Computed values

ωB97M-V//r2SCAN+rVV10 run on AlMe2Cl adsorbed on α-cristobalite SiO2(101) with 4.9 single silanols per nm², coverage 0.61 per nm², intact (remark: the same calculation in r2SCAN+rVV10 missed its lab check; counts from the monomer, though the vapour can be largely dimers) finished: adsorption energy (negative if bound) = -1.39 eV
rev-vdW-DF2 run on hexafluoroacetylacetone (enol) adsorbed on bare Ru(0001), coverage 0.99 per nm², intact (remark: the same calculation in r2SCAN+rVV10 missed its lab check) finished: adsorption energy (negative if bound) = -2.28 eV
RPBE//rev-vdW-DF2 run on CH2CO(ads) on Rh(211) (remark: the same calculation in rev-vdW-DF2 missed its lab check) finished: adsorption energy (negative if bound) = -0.92 eV, formation energy (against CH4(g), H2O(g) and H2(g)) = 3.03 eV
r2SCAN+rVV10 run on HCHO adsorbate on a fluorinated m-HfO2(-111) slab, 18.3 F atoms/nm², coverage 0.76 per nm², intact (remark: not checked against measurements; the surface is metastable, as it has a lower form; a bond of the surface opens) finished: adsorption energy (negative if bound) = -1.02 eV
r2SCAN+rVV10 run on AlEt3 adsorbed on amorphous Si3N4 with 4.3 NH2 and 4.3 NH per nm², coverage 0.86 per nm², intact (remark: not checked against measurements; one small patch, and a learned potential made the glass; counts from the monomer, though the vapour can be largely dimers; the surface is metastable, as it has a lower form) finished: adsorption energy (negative if bound) = -1.79 eV
RPBE-D3//r2SCAN+rVV10 run on Si(OEt)4 adsorbed on hydroxylated anatase TiO2(001), with 4.7 terminal OH per nm², coverage 0.78 per nm², intact (remark: not checked against measurements; the real surface's reconstruction is left out) finished: adsorption energy (negative if bound) = -1.12 eV
r2SCAN+rVV10 run on HfCl4 on clean Si(100)-p(2×2) with buckled dimers, coverage 0.85 per nm², intact (remark: this method missed its lab check; at best metastable, as a reacted form is lower in r2SCAN+rVV10) finished: adsorption energy (negative if bound) = -1.61 eV
vdW-DF2 run on SiH3 on clean TiN(100), coverage 0.86 per nm², intact (remark: the same calculation in r2SCAN+rVV10 missed its lab check) finished: adsorption energy (negative if bound) = -1.83 eV